First-principles data

compound & space group & case & theory & result \\
\hline
TiZrHfN$_{3}$ & P2/m, #10 & neutral hafnium antisite on the zirconium site, supercell size: 24 atoms & r2SCAN & average nearest-neighbor outward relaxation at the defect site -0.037 Å; maximum atomic displacement in the host lattice 0.040 Å \\
CuGeF6 & P-1 & neutral Cu vacancy, 32-atom cell & r2SCAN & average nearest-neighbor outward relaxation at the defect site 0.064 Å; maximum atomic displacement in the host lattice 0.285 Å \\
Ru$_{2}$SnPbO$_{6}$ & R3, #146 & neutral vacancy on the ruthenium sublattice (site 2 of 2), supercell size: 30 atoms & r2SCAN & average nearest-neighbor outward relaxation at the defect site 0.174 Å \\
NiBa$_{2}$P & R3m, #160 & neutral nickel antisite on the phosphorus site, supercell size: 28 atoms & r2SCAN & average nearest-neighbor outward relaxation at the defect site 0.154 Å; maximum atomic displacement in the host lattice 0.154 Å \\
RuCu3Al8 & C222 & neutral Cu vacancy (site 3 of 3), 36-atom cell & r2SCAN & average nearest-neighbor outward relaxation at the defect site -0.038 Å; maximum atomic displacement in the host lattice 0.065 Å \\
Al5NP4 & I-4 & neutral Al vacancy (next to 4 P), 30-atom cell & HSE06 & average nearest-neighbor outward relaxation at the defect site -0.087 Å; maximum atomic displacement in the host lattice 0.089 Å \\
TiCoAl5 & P4/mmm & neutral Ti vacancy, 28-atom cell & r2SCAN & average nearest-neighbor outward relaxation at the defect site -0.024 Å; maximum atomic displacement in the host lattice 0.038 Å \\
AuNi$_{4}$Y$_{2}$As$_{3}$ & P$\bar{4}$m2, #115 & neutral vacancy on the yttrium sublattice, supercell size: 30 atoms & r2SCAN & average nearest-neighbor outward relaxation at the defect site -0.004 Å; maximum atomic displacement in the host lattice 0.126 Å \\